Computed values

initially clean Al(110) with 4.4 Br atoms added per nm², recoil ejection of AlBr from the surface, kick along the outward normal to the group AlBr as a whole with ligands that it shared with its neighbours, which has 7 Al-Al and 1 Br-Al bonds to the surface and whose Al lies 2.40 Å below the highest atom, 0.90 nm² cell at 0 K, one trajectory after a recoil of 2.917 eV | r2SCAN molecular dynamics | magnetic moment enclosed by the atom-centred spheres of the AlBr at a simulation time of 23.44 fs 0.00 μ_B | magnetic moment enclosed by the atom-centred spheres of the AlBr at a simulation time of 50.71 fs 0.00 μ_B | magnetic moment enclosed by the atom-centred spheres of the AlBr at a simulation time of 77.98 fs 0.00 μ_B | magnetic moment enclosed by the atom-centred spheres of the AlBr at a simulation time of 116.94 fs 0.00 μ_B | magnetic moment enclosed by the atom-centred spheres of the AlBr at a simulation time of 159.8 fs 0.00 μ_B | magnetic moment enclosed by the atom-centred spheres of the AlBr at a simulation time of 210.44 fs 0.00 μ_B